Simulation summary

Q: What does PET-OMat-S (machine-learned potential) give for Rh2Cu2WNb (Imm2, orthorhombic)?
A: The atomic volume is 14.3 Å³ per atom.